Calculated properties

We ran r2SCAN+rVV10 on K₂Se₅ (space group P2₁2₁2₁, No. 19) and found that its compression modulus is 18 GPa.
We ran r2SCAN+rVV10 on Tl2CdGeS4 (space group I-42m) and found that its compression modulus is 36 GPa.
When V₄MgS₈ (space group P1̄, No. 2) is calculated with r²SCAN, the compression modulus is 59 GPa.
When Ca₁₂Sr (space group I4/mmm, No. 139) is calculated with r²SCAN, the compression modulus is 16 GPa.
When Mn₂CoSe₄ (space group C2/m, No. 12) is calculated with r²SCAN, the compression modulus is 73 GPa.
We ran r2SCAN+rVV10 on PrLuSe3 (space group Cmcm) and found that its compression modulus is 72 GPa.
We ran r2SCAN+U on ScCoO₃ (space group Pnma, No. 62) and found that its compression modulus is 238 GPa.
When CsLaS₂O₈ (space group P2₁/c, No. 14) is calculated with r²SCAN, the compression modulus is 31 GPa.
When RuTiZr (space group Imma, No. 74) is calculated with r²SCAN, the compression modulus is 164 GPa.
We ran r²SCAN on AgPd₆Ba₂Si (space group C2/m, No. 12) and found that its compression modulus is 74 GPa.
When Zn₂Rh₄MnTi (space group P4/mmm, No. 123) is calculated with r²SCAN, the compression modulus is 198 GPa.
We ran r²SCAN on GaRh₂Si (space group P4/mmm, No. 123) and found that its compression modulus is 209 GPa.
We ran r2SCAN+rVV10 on La6P2Te3Se (space group C2/m) and found that its compression modulus is 68 GPa.
We ran r²SCAN on Rh₆VTi (space group P4/mmm, No. 123) and found that its compression modulus is 266 GPa.
We ran r²SCAN on Co₄LaCaGe₄ (space group P4/mmm, No. 123) and found that its compression modulus is 96 GPa.
When Al₈Ti (space group I4/mmm, No. 139) is calculated with r²SCAN, the compression modulus is 98 GPa.
We ran r2SCAN+U on Ni₃Se₄O₁₀Cl₂ (space group C2/m, No. 12) and found that its compression modulus is 49 GPa.
When Nb3Mn2Fe (space group P4/mmm) is calculated with r²SCAN, the compression modulus is 212 GPa.
When Rh₁₂SrSi₆ (space group R3̄m, No. 166) is calculated with r²SCAN, the compression modulus is 169 GPa.
We ran r²SCAN on Cu₆OF₁₁ (space group P1, No. 1) and found that its compression modulus is 100 GPa.
We ran r2SCAN+rVV10 on La4YS4 (space group I4/m) and found that its compression modulus is 74 GPa.
We ran r²SCAN on RuDySi (space group Pnma, No. 62) and found that its compression modulus is 141 GPa.
When HfMgAs₂ (space group R3̄m, No. 166) is calculated with r²SCAN, the compression modulus is 85 GPa.
When TaHfGe (space group P4/nmm, No. 129) is calculated with r²SCAN, the compression modulus is 168 GPa.